Calculated properties

compound  space group  functional  remark  electron band mass [m_e]
Al4ZrGeS10  Amm2  HSE06  doubtful  0.87